Simulation summary

Within GGA-PBEsol, Na3LiF4 (Pm-3m) (remark: doubtful: the cell and its end members may not have kept one structure) is found to have an energy relative to the composition-weighted average of LiF and NaF in their Fm-3m forms of 48.84 meV atom⁻¹.